Within r2SCAN+rVV10, Rb2ZrTe2Se (Cmc21) is found to have a total magnetic moment per atom of 0.00 μB per atom.
Na<sub>11</sub>Hg<sub>2</sub>Cd<sub>2</sub> (P-3m1, No. 164) was studied in r2SCAN, where its total magnetic moment per atom equals 0.00 μB per atom.
Within r2SCAN, K<sub>2</sub>Na(SCN)<sub>3</sub> (R3, No. 146) is found to have a total magnetic moment per atom of 0.00 μB per atom.
LiTlMg2Te3 (P3m1) was studied in r2SCAN+rVV10, where its total magnetic moment per atom equals 0.00 μB per atom.
Within r2SCAN+rVV10, BiBr (C2/m, No. 12) is found to have a total magnetic moment per atom of 0.00 μB per atom.
Within r2SCAN, Ba<sub>2</sub>InSbO<sub>6</sub> (Fm-3m, No. 225) is found to have a total magnetic moment per atom of 0.00 μB per atom.
Within r2SCAN+rVV10, Ti<sub>2</sub>AsPo<sub>2</sub> (R-3m, No. 166) is found to have a total magnetic moment per atom of 0.00 μB per atom.
Within r2SCAN, NaBaSe (P4/nmm, No. 129) is found to have a total magnetic moment per atom of 0.00 μB per atom.